Calculated properties

La7SnTa7MoO32 (space group P1), (100) surface by r2SCAN meta-GGA -> E_surf 0.9 J/m2